* LiEuSiO4 (P21/c): DFT-r2SCAN energy above the convex hull 5 meV per atom, crystal binding energy relative to isolated atoms 5.83 eV/atom, calculated density 4.81 g/cm3
* orthorhombic CsFH3O4P (Pbca): r2SCAN shifted to the HSE06 gap a-axis refractive index at 589 nm 1.50, index of refraction along b at a wavelength of 589 nm 1.50, c-axis refractive index at 589 nm 1.49